Computed values

PBE gives Ti2ZrHfO8 in Pm (remark: doubtful) a direction-averaged hole mass mh (harmonic mean) of 2.748 m₀.

As measured, GaNi (Pm-3m) has a = 2.879 Å (β, CsCl type). PBE predicts that CsCl-type GaNi has a mean nearest-neighbour distance of 2.529 Å, a cell length a of 2.921 Å and an average nearest-neighbor distance at the 8-coordinate Ni site of 2.529 Å.

Stillinger-Weber (force field) gives Cd3Hg2S2Se3 in R3m a min. optical phonon freq. at Γ (imag. as negative) of 35.35 1/cm.

r2SCAN gives Ni3AsF12 in Im-3m a net magnetization of 0.31 Bohr magnetons per atom.

GLLB-SC gives Tl2TeCl6 in Fm-3m (+1% axial strain in the [001] direction) a direction-averaged hole mass mh (harmonic mean) of 2.886 m₀.

PBE gives FeHfSe in F-43m a cell volume per atom of 16.3 Å3/atom.

PBEsol gives Ga3Al2As3Sb2 in I-4m2 (at 3 GPa) a cell volume per atom of 24.5 Å3/atom.

PBEsol predicts that Ni8CoFe3 in Pmmm (-2.25% biaxial strain parallel to (100)) has a density of states within about 0.4 eV of the Fermi energy of 0.843 states/eV per atom, a degree of spin polarisation around EF of -53.54 %, a highest spin moment of any atom of 2.780 Bohr magnetons, an E_strained − E_unstrained of 10.99 meV per atom and a mean in-plane stress (negative in compression) of -7.699 GPa.

LDA predicts that ZrTa3Si4 in Pmm2 has a formation energy from the elements of -0.37 eV atom⁻¹.

MACE-MPA-0 (machine-learned potential) gives Hf2BiNaO6 in R3 a cell volume per atom of 13.8 Å3/atom.

PBE+D3(BJ) predicts that TaWS3Se in P3m1 has a formation energy from the elements of -0.95 eV atom⁻¹.

SevenNet-0 (machine-learned potential) predicts that Ti3SSe5 in P3m1 (remark: doubtful: it includes the strain energy of another functional's geometry) has a formation energy from the elements of -1.15 eV atom⁻¹.

WC gives Al2Ir in I4/mcm (on the lattice of Al2Cu) a net magnetization of 0.00 Bohr magnetons per atom.

PET-OMat-S (machine-learned potential) gives B2NP in P3m1 a cell volume per atom of 8.8 Å3/atom.

PBEsol predicts that ferrous selenate in Cmcm (remark: not the ground state) has a density of states within about 0.4 eV of the Fermi energy of 0.429 states/eV per atom, a degree of spin polarisation around EF of -78.35 % and a highest spin moment of any atom of 1.562 Bohr magnetons.

PBEsol gives LaKO2 in R-3m ((10-10) plane strained biaxially by +3.6%, remaining dimensions unchanged) a calculated bandgap energy of 3.70 eV.

PBEsol gives SnGeO4 in Cmmm (+1.5% uniaxial strain along [100]) (remark: without LO-TO splitting) a highest phonon wavenumber at q = 0 (without LO–TO splitting) of 762 1/cm.

mBJ predicts that ordered Cd0.5Zn0.5S in P-4m2 has a calculated minimum direct energy gap of 3.045 eV.

Experiment gives Y2O3 (cubic, Ia-3) a formation enthalpy of -1905 kJ/mol, or -3.949 eV/atom (298 K). r2SCAN gives hexagonal yttrium(III) oxide in P-3m1 a formation energy from the elements of -3.88 eV atom⁻¹.

PBEsol gives Cd2AsCl in P3m1 a cell volume per atom of 28.5 Å3/atom.

rev-vdW-DF2 predicts that Sc2Ge2Te5 in P-3m1 (+1.5% biaxial strain parallel to (0001)) has a cell volume per atom of 29.1 Å3/atom.

PBE predicts that TiSiC2 in Cm (-2.4% biaxial strain parallel to (001)) has a direction-averaged hole mass mh (harmonic mean) of 0.914 m₀, an E_strained − E_unstrained of 14.55 meV per atom and a mean in-plane stress (negative in compression) of -8.341 GPa.

PBE predicts that MnPt2Ni9 in P4/mmm has a net magnetization of 0.83 Bohr magnetons per atom.

PBE gives Bi2Ag3SbSe6 in P-3m1 a formation energy from the elements of -0.24 eV atom⁻¹.

PBEsol predicts that SnGeSiN4 in Pm (+1% axial strain in the [100] direction) has an E_strained − E_unstrained of 0.461 meV per atom and a uniaxial stress (tension positive) of 1.329 GPa.

r2SCAN gives In6NP3Sb2 in P3m1 (-1.6% axial strain in the [1-100] direction) an E_strained − E_unstrained of 1.316 meV per atom and a uniaxial stress (tension positive) of -1.001 GPa.

PBEsol predicts that Co2Mn2N in P4/mmm (-1% biaxial strain parallel to (110)) has a net magnetization of 1.09 Bohr magnetons per atom.

PET-OMAD-S (machine-learned potential) gives Sn3Co3Si in Cm ((001) plane strained biaxially by +2%, remaining dimensions unchanged) an E_strained − E_unstrained of 10.82 meV per atom and a mean in-plane stress (negative in compression) of 5.108 GPa.

CHGNet 0.3.0 (machine-learned potential) predicts that LuScLa2O6 in Pm (under uniaxial strain of +1% in the [001] direction, other dimensions fixed) has an E_strained − E_unstrained of 0.734 meV per atom and a uniaxial stress (tension positive) of 1.585 GPa.

GFN1-xTB (tight binding) predicts that B20 cobalt monosilicide in P2_13 ((001) plane strained biaxially by -4.5%, remaining dimensions unchanged) has a min. optical phonon freq. at Γ (imag. as negative) of 181.8 1/cm.

PBE predicts that AlTi6SiC4 in P-6m2 has a calculated bandgap energy of 0.00 eV.

SevenNet-l3i5 (machine-learned potential) predicts that BiAsS4 in I4_1/a has a min. optical phonon freq. at Γ (imag. as negative) of 25.78 1/cm.